compound & space group & system & method & remark & result \\
\hline
amorphous indium-zinc oxide (1:2 In:Zn) & - & In atom (bonded to 5 O; 3.39 Å from the defect) at an O vacancy (charge +2; the missing O was bonded to 1 In and 3 Zn; nearest metals Zn at 1.8 Å, In at 2.5 Å, Zn at 2.5 Å, Zn at 2.6 Å and In at 3.3 Å) & r²SCAN & not checked against measurements; a learned potential made the glass; includes a lasting rearrangement of the glass; without the cell's charged background, about 0.2 eV higher per unit of positive charge; with the core hole its sign may differ & initial-state chemical shift of the In 1s binding energy from its mean in the defect-free film 0.36 eV; In 1s BE shift (initial state only, same atom, defective minus pristine) 0.42 eV \\
amorphous gallium-zinc oxide (5:1 Ga:Zn) & - & O atom (bonded to 2 Ga and 1 Zn at 1.82 to 2.02 Å), defect-free, melt-quenched sample 3 & HSE06 on r2SCAN geometries & such values missed their lab check; a learned potential made the glass & oxygen-17 quadrupolar coupling C_Q 6.73 MHz \\
a-SiO$_2$ with 4.1 surface OH sites per nm² & - & band of the antisymmetric deformation of CH3 bonded to C (mixed with the scissor of CH2 bonded to two C; 2 modes per cell) at the reacting site before the step O-H* + O-Si(nPr)Cl2* → (O)2Si(nPr)Cl* + HCl (earlier: Si(nPr)Cl3 binds at O-H and loses Cl as HCl), supercell cross-section 1.5 nm² & r2SCAN+rVV10 & such values missed their lab check in r2SCAN+rVV10; one small patch, and a learned potential made the glass & intensity-weighted harmonic frequency ΣI_iω_i/ΣI_i 1487 1/cm; harmonic wavenumber after deuteration (H → D) 1089 1/cm \\
defect-free O site near the interface of SiO$_2$ on the Si(110) substrate & - & 1.0 Å into the amorphous SiO2 from interface 2, total charge +1, reaction: H in a bond of the channel → H on the interface's O & HISS & one path at one site in one model; may include a change elsewhere in the stack; not checked against measurements & barrier for the forward reaction 1.76 eV; reverse activation energy 1.89 eV; energy change of the reaction (products minus reactants) -0.13 eV \\
Si3N4 & P31c & α-Si3N4-type structure, in shear on (11-20) along [0001], other stresses relaxed & r²SCAN & the indices depend on the axes' setting, which may be turned 180° about c from the usual one & shear-induced dilatation at 21% shear strain -0.9 %; shear-induced dilatation at 24.5% shear strain -1.3 %; shear-induced dilatation at 28% shear strain -1.7 %; shear-induced dilatation at 29.8% shear strain -2.1 %; shear-induced dilatation at 30.6% shear strain -2.8 %; shear-induced dilatation at 31.5% shear strain -2.8 % \\
amorphous Ga-Zn oxide (Ga:Zn = 2:1) & - & Ga atom (bonded to 4 O at 1.79 to 1.92 Å) (the higher in coupling of 2 such), defect-free, quenched sample 7 & r²SCAN & such values missed their lab check; a learned potential made the glass; the sign means little, as η is near 1 & gallium-71 quadrupolar coupling C_Q -20.3 MHz; η (EFG) 0.95 \\
protonolysis reaction WCl$_6$(g) + H$_2$O$_2$(g) → W(OOH)Cl$_5$(g) + HCl(g) & - & - & ωB97X-D3(BJ) & - & length of the newly formed W–O bond in the first product 1.84 Å; W–O Mayer bond order in the first product (new bond) 1.39; q$_{Hirshfeld}$(W) in product 1 0.60 e; interatomic distance R(H-Cl) of the newly created bond in the second product 1.28 Å; H-Cl Mayer BO (bond formed, product 2) 0.99 \\
ZnInGaO$_4$ (IGZO) & #160 & interstitial B, ordered structure, charge state +3, phonon-carrier scattering neglected, defect concentration 1×10²⁰ cm⁻³, directionally averaged & PBEsol (partly with r2SCAN force constants) + T-matrix and Boltzmann transport & the same calculation in r2SCAN missed its lab check on dopants that give free carriers; the defect's scattering is probably a little low; the real, disordered material conducts heat much less well & LTC at 300 K with the defect modelled as massless and altering only the interatomic force constants 12.9 W m⁻¹ K⁻¹ \\
alpha-aluminum(III) oxide & - & Hf–vacancy defect pair ($\mathrm{Hf_{Al}}$–$\mathrm{Vac_{Al}}$), charge +2, spin 2, about C1 symmetry, nucleus: Hf with 6 O at 1.93 to 2.22 Å, part of the defect, 4.4 Å from the atom with the most spin & PBEsol on HSE06 geometries & the ground state is unsure & N↑ − N↓ in the atom's Voronoi cell -0.001 electrons \\
a-In–Ga–Zn–O with cation ratio In:Ga:Zn = 2:3:1 & - & In atom (with a share of the trapped electrons; neighbours O at 2.13, 2.23, 2.24, 2.31 and 2.60 Å; nearest metal Ga at 2.76 Å; 2.87 Å from the defect) at an O vacancy holding one H (charge -1; as H on metal; the missing O was bonded to 2 In, 1 Ga and 1 Zn; nearest metals In at 2.1 Å, Zn at 2.1 Å, Ga at 2.3 Å, In at 2.9 Å and Ga at 3.4 Å) & HSE06 on r2SCAN geometries & such values missed their lab check, which had only other elements; a learned potential made the glass; it may ionize in a larger cell; metals trap two of the electrons, and in HSE06 such forms are almost never as stable as charge +1 & ¹¹⁵In quadrupolar coupling constant C_Q -182 MHz; η (EFG) 0.30 \\
Si (Fd-3m) substitutionally doped with 1.5×10²¹ cm⁻³ Cd (3.12 at.%) & - & neutral dopants in a periodic supercell, undoped r2SCAN lattice parameters, without SOC & r²SCAN & not checked against measurements & theoretical bandgap of the undoped material 0.779 eV \\
monoclinic HfO2 & P21/c & Ca on Hf's site next to Sn on Hf's site, charge -1, spin 1/2, about C1 symmetry, nucleus: O with 3 Hf at 2.05 to 2.13 Å, 4.93 Å from the atom with the most spin & HSE06 & this charge is never the stable one; the sign means little, as η is near 1 & ¹⁷O quadrupole coupling constant -0.71 MHz; quadrupole asymmetry parameter 0.98 \\
pristine Si(001)(2×1) & - & band of the wag of GeH2 bonded to Ge (mixed with the rock of GeH2 bonded to Ge; the lower in wavenumber of 2 such; one mode per cell) at the reacting site after the step Ge2H6(g) → Ge2H5* + H* (at the two atoms of one dimer (bare Ge and bare Ge)), supercell cross-section 2.4 nm² & r2SCAN+rVV10 & not checked against measurements; the product may have lower forms & surface-normal component of the infrared intensity per cell 15 km/mol \\
c-C5H6/RuAl(110) (Al/Ru-terminated) & - & - & optB88-vdW//rev-vdW-DF2 & the same calculation in rev-vdW-DF2 missed its lab check & adsorption energy ΔE$_{ads}$ (exothermic negative) -1.94 eV; reaction energy of formation from gaseous CH$_4$ and gaseous H$_2$ 4.03 eV \\
4H-carborundum & - & S–N defect pair ($\mathrm{S_{C}}$–$\mathrm{N_{i}}$), 4H polytype, charge +1, on the C site with 4 Si at 1.88 to 1.90 Å, atom: S with 4 Si at 2.14 to 2.19 Å and 1 N at 2.64 Å, part of the defect & r²SCAN & - & net Bader charge on S in the ground state -1.60 e \\
bilayer of SnSSe (S-Sn-Se from the bottom) on SnSSe (Se-Sn-S from the bottom) in AcB CaB stacking & - & registry given bottom first, anions in caps & rev-vdW-DF2 with spin-orbit coupling & not checked against measurements & mean on-site electrostatic potential of the top layer with respect to that of the bottom layer -40.2 mV \\